DFT results

With revPBE+D3(BJ), we obtain for AgCu3As4S4 in Pm (-2% biaxial strain in the (001) plane) a computed band gap of 0.00 eV.
With MACE-MPA-0 (machine-learned potential), we obtain for tetragonal MgFeTe2 in #115 (remark: not the ground state) a formation energy per atom of -0.27 eV atom⁻¹.
With DFT-LDA, we obtain for tetragonal Sn3CdO4 in #99 a formation energy per atom of -1.47 eV atom⁻¹.
With DFT (PBEsol), we obtain for orthorhombic Al3P2As in #44 a static k value of 10.9.